clean β-Si3N4(0001) surface, surface Si atom (bonded to 3 N, and to N of the adsorbate; 0.2 Å below the adsorbate-free surface's top heavy atom; one of 2 alike) beside reacted SiH2(NHtBu)2 (split into C8H19N2Si (on N and Si), H (on Si) and 2 × H (on N)), coverage = 0.67/nm2 by r2SCAN+rVV10 (remark: the surface is metastable, as it has a lower form; other products may be lower) → shortest bond length Si-N 1.74 Å, longest bond length Si-N 1.78 Å, bond length Si-N (to the adsorbate) 1.71 Å